Simulation summary

α-quartz silicon dioxide (P3₂21), (0001) surface plane, 5.5 Å film by HSE06@PBE → calculated energy gap 5.50 eV; vs lab value: bulk SiO2 (quartz, P3121): band gap 9.0 eV (approximate)
HfS2 (P63mc), sheet, 1 layer by r²SCAN+rVV10 → electron affinity (EA) 5.13 eV
ScAg₂, (100) film, about 7 Å thick, with Mg for the outermost Ag by PBEsol → WF 3.61 eV
aluminium oxide (Al₂O₃) (R3̄), neutral Al vacancy (V_Al) (site 3 of 3), 40-atom cell by HSE06 → calculated largest spacing between adjacent energy levels near the Fermi level 5.601 eV, calculated energy gap between occupied and unoccupied states 1.302 eV, net spin magnetization integrated over the cell 3 μB, largest local magnetic moment (spin contribution) 0.649 μB; vs lab value: undoped Al2O3 (phase not stated): band gap 8.7 eV (approximate value)